Calculated properties

When a 2D form of ordered In0.5Al0.5Cl3 [No. 5] (3 layers) is calculated with HSE06+D3, the cleavage energy is 0.14 J/m².